DFT results

According to hybrid DFT (HSE06), a Ba$_3$Sr$_2$In$_4$(10$\bar{1}$1) slab (space group P$\bar{3}$m1, No. 164) (18.4 Å thick layer) has a calculated band gap of 0.0 eV.
At the DFT (r2SCAN) level, a Fe$_2$Al(100) slab (space group I4/mmm, No. 139) (7.2 Å thick layer) shows a calculated band gap of 0.0 eV.
According to MGGAC, Cu2Co2TiSnSe8 (space group C2/m) (remark: doubtful: the gap is so narrow that the bands may be crossed or inverted) has a calculated band gap of 0.1 eV.
According to DFT-LDA, YbPd3 (space group Pm-3m) (remark: 4f levels left out) has a calculated band gap of 0.0 eV.
According to HISS, a sheet of Sn2ZnO3 (space group Pmmn) (2 layers) has a calculated band gap of 2.4 eV.
At the DFT (r2SCAN) level, MgCuInTe3 (space group Cm) shows a calculated band gap of 0.8 eV.
At the r2SCAN+D3(BJ) level, a MgBeZnTe$_3$(11$\bar{2}$0) slab (space group P3m1, No. 156) (10.6 Å thick layer) shows a calculated band gap of 2.4 eV.
According to HSE06+D3(BJ), a 2D slab of Sb$_6$S$_4$Se$_2$Te$_3$ (space group Cm, No. 8) (1 monolayer) has a calculated band gap of 1.0 eV.